## Cd3SeTe2 (Imm2, No. 44), -1.5% (010) biaxial strain
r2SCAN+rVV10 results
theoretical smallest direct gap: 0.940 eV